We ran RPBE//rev-vdW-DF2 on BH$_{3}$* + Cl* → BH$_{2}$* + HCl* on Ir(111) predosed to 7.8 Cl per nm² (lateral cell area: 1.03 nm²) (remark: not checked against measurements; the layer rearranges into a higher form than its reference, and a lower one may exist; an adsorbed state may be short-lived; the search may have missed a lower arrangement of the layer) and found that its reaction energy for separately adsorbed reactants and products is -0.39 eV.
We ran binary-encounter-Bethe (BEB) theory on G0W0 levels//ωB97X-D3(BJ) on gaseous MoCl3(NCMe) (name: (acetonitrile)trichloromolybdenum) (remark: not checked against measurements) and found that its maximum total electron ionization cross section σ$_{max}$ is 23.2 Å² and its incident electron energy at maximum ionization cross section is 69 eV.